{"compound": "BaZrAs2O8", "space_group": "P-3m1", "method": "SevenNet-l3i5 (machine-learned potential)", "lowest optical phonon at the zone centre (negative if imaginary) [cm⁻¹]": -49.29}
{"compound": "ordered SnS0.25Se0.5Te0.25", "space_group": "No. 65", "method": "LDA", "remark": "without LO-TO splitting", "highest zone-center phonon frequency [cm-1]": 163}
{"compound": "AsCaMgPSr", "space_group": "No. 36", "method": "HSE06", "mean electron effective mass [m_e]": 0.34}
{"compound": "ordered CaHg0.5Zn0.5Se2", "space_group": "No. 160", "system": "keeping the Ca2HgZnS4 lattice", "method": "GW (G0W0 from HSE06)", "calculated band gap [eV]": 2.11}
{"compound": "stannite copper zinc germanium sulfide", "method": "HSE06", "calculated band gap [eV]": 1.70, "observed": "band gap = 2.25 eV (stannite, 300 K, direct)"}
{"compound": "AlB4N5", "space_group": "Imm2", "system": "+2% biaxial strain in the (001) plane, other dimensions held", "method": "HSEsol", "calculated band gap [eV]": 4.46}
{"compound": "AlCo2Ge", "space_group": "No. 123", "method": "LDA (VWN)", "density of states within about 0.2 eV of the Fermi level [states/eV per atom]": 0.629, "mean Fermi velocity [10⁵ m/s]": 3.182, "spin polarisation near the Fermi level [%]": -3.11, "largest spin moment on one atom [μB]": 0.473}
{"compound": "Ra2AuInO4", "space_group": "P4/mmm", "system": "+1.5% biaxial strain in the (110) plane, other dimensions held", "method": "PBEsol", "calculated band gap [eV]": 0.99}